First-principles data

At the r²SCAN with HSE06's shift level, amorphous Y0.86La0.08Al0.06O1.5 (remark: a learned potential made the glass) shows a calculated E_Tauc of 5.261 eV and a refractive index at a wavelength of 633 nm of 1.978.

According to r²SCAN with HSE06's shift, amorphous Ta2O5-La2O3-Al2O3 (23 mol% La2O3 and 17 mol% Al2O3, balance Ta2O5) (remark: a learned potential made the glass) has a calculated E_Tauc of 4.833 eV and a refractive index at a wavelength of 633 nm of 2.040.

According to r²SCAN with HSE06's shift, amorphous Si72Ba28 oxide (remark: a learned potential made the glass) has a calculated E_Tauc of 6.363 eV and a refractive index at a wavelength of 633 nm of 1.605.

At the r²SCAN with HSE06's shift level, amorphous Zr57Ti31Nb12 oxide (remark: a learned potential made the glass) shows a calculated E_Tauc of 4.316 eV and a refractive index at a wavelength of 633 nm of 2.259.

According to r²SCAN with HSE06's shift, amorphous As31Si11Se31S27 (remark: a learned potential made the glass; this method failed a lab check: Tauc gap, between like materials) has a calculated E_Tauc of 1.857 eV.

According to r²SCAN with HSE06's shift, amorphous Al2O3-TiO2-MgO-SiO2 (29.9 mol% Al2O3, 19.5 mol% MgO and 19.5 mol% SiO2, balance TiO2) (remark: a learned potential made the glass) has a calculated E_Tauc of 4.448 eV and a refractive index at a wavelength of 633 nm of 1.824.

At the r²SCAN with HSE06's shift level, amorphous Te45Ga29Ge26 (remark: a learned potential made the glass; this method failed a lab check: Tauc gap, between like materials) shows a calculated E_Tauc of 0.742 eV.

According to r²SCAN with HSE06's shift, amorphous Al2O3-ZrO2 (42.9 mol% Al2O3, balance ZrO2) (remark: a learned potential made the glass) has a calculated E_Tauc of 5.494 eV and a refractive index at a wavelength of 633 nm of 1.917.

At the r²SCAN with HSE06's shift level, amorphous Se47As28Ge25 (remark: a learned potential made the glass; this method failed a lab check: Tauc gap, between like materials) shows a calculated E_Tauc of 1.243 eV.

According to r²SCAN with HSE06's shift, amorphous Ge13Se65Te22 (remark: a learned potential made the glass; this method failed a lab check: Tauc gap, between like materials) has a calculated E_Tauc of 1.224 eV.

At the r²SCAN with HSE06's shift level, amorphous Si0.85Y0.15O0.54N0.92 (remark: a learned potential made the glass) shows a calculated E_Tauc of 4.601 eV and a refractive index at a wavelength of 633 nm of 1.904.

At the r²SCAN with HSE06's shift level, amorphous SiO2-Al2O3-P2O5-MgO (10.7 mol% Al2O3, 8.3 mol% MgO and 7.7 mol% P2O5, balance SiO2) (remark: a learned potential made the glass) shows a calculated E_Tauc of 7.075 eV and a refractive index at a wavelength of 633 nm of 1.486.

According to r²SCAN with HSE06's shift, amorphous Sc0.28Al0.25Hf0.25Sr0.22O1.01N0.34 (remark: a learned potential made the glass) has a calculated E_Tauc of 3.976 eV and a refractive index at a wavelength of 633 nm of 2.065.

According to r²SCAN with HSE06's shift, amorphous Si71B29 oxide (remark: a learned potential made the glass) has a calculated E_Tauc of 8.205 eV and a refractive index at a wavelength of 633 nm of 1.457.

At the r²SCAN with HSE06's shift level, amorphous Si0.3Te0.7 (remark: a learned potential made the glass; this method failed a lab check: Tauc gap, between like materials) shows a calculated E_Tauc of 1.255 eV.

At the r²SCAN with HSE06's shift level, amorphous Si0.57Ca0.43O0.94N0.42 (remark: a learned potential made the glass) shows a calculated E_Tauc of 5.006 eV and a refractive index at a wavelength of 633 nm of 1.776.